Computed values

NbSiC<sub>2</sub> (space group R3m, rhombohedral), neutral Cu<sub>i</sub>, relative to the pure elements, supercell of 28 atoms / SevenNet-l3i5 (machine-learned potential) / E<sub>f</sub>: 1.43 eV
HgCd2S2Se (space group P3m1) / PBE+D3 (remark: doubtful: it includes the strain energy of another functional's geometry) / ΔH<sub>f</sub>: -0.50 eV atom⁻¹
AlCuNi (space group Imm2, orthorhombic), (100) face, film thickness 5.5 Å / DFT (LDA) (remark: doubtful: it includes the strain energy of another functional's geometry) / surface energy: 2.52 J/m^2
m-hafnium oxide, (001) face, film thickness 5.2 Å / LAK / electron affinity: 2.78 eV; vs lab value: HfO2 (phase not stated): electron affinity 2.5 eV